covellite copper(II) sulfide (No. 194); DFT (PBEsol); density of states within about 0.4 eV of the Fermi level: 0.307 states/eV per atom
TaNbC (P3m1), V substituting for Nb, 25% V; DFT (PBEsol); density of states within about 0.4 eV of the Fermi level: 0.415 states/eV per atom